Calculated properties

compound & space group & case & functional & remark & result \\
\hline
AgErIn & P-62m & - & MACE-MPA-0 (machine-learned potential) & - & V/N 24 A^3/atom \\
PtRhW$_6$ & P4/mmm & - & r²SCAN & - & ρ 18.71 g/cm³; mean nearest-neighbour distance 2.794 Å; lattice parameter a 3.962 Å; unit cell dimension c 7.921 Å; average distance from the Rh site to its 12 nearest neighbors 2.795 Å \\
O$_8$SbTi$_3$Zn$_2$ & R-3m & -1% (10-10) biaxial strain & MACE-MPA-0 (machine-learned potential) & - & energy relative to the unstrained structure 1.344 meV atom⁻¹; average in-plane stress (tensile positive) -1.804 GPa \\
BIn$_3$Sb$_4$ & Amm2 & - & MACE-MPA-0 (machine-learned potential) & without LO-TO splitting & maximum zone-center phonon frequency (no LO-TO splitting) 404 cm-1 \\
Mn$_6$O & P-31m & uniaxial strain ∥ [11-20]: -2.25%, transverse dimensions constant & PBEsol & - & calculated energy band gap 0.0 eV \\
C$_4$HfMoNb$_2$ & C2/m & - & LDA & - & DOS within ~0.2 eV of E$_F$ 0.407 states/eV per atom \\
GeRh$_4$Sc$_2$Sn & P4/nmm & - & PBEsol & - & incompressibility 182 GPa \\
C$_4$MgN$_8$Sn$_3$ & R-3m & - & PBEsol & - & V/N 14 A^3/atom \\
NiPt$_3$Te$_8$ & R-3m & with the lattice vectors of Pt$_3$NiSe$_8$ & PBEsol+DMFT & - & maximum long-time d-shell magnetic moment in the paramagnetic phase 0.077 μ_B; maximum instantaneous local moment of a d shell 0.992 μ_B; m*/m$_{band}$ 1.038 \\
Cs$_2$O$_7$U$_2$ & C2/m & (001) in-plane biaxial strain of +2.25%, no out-of-plane cell relaxation & HSE06 & - & calculated lowest direct bandgap 3.546 eV \\
FePd$_2$Se$_2$ & Ibam & ε_[010] = -1.6%, uniaxial & PBEsol & - & total magnetic moment per atom 0.0 μB per atom \\
ε-I$_4$Te & - & -1.2% (001) biaxial strain & LDA & - & m$_e$* 1.29 m_0 \\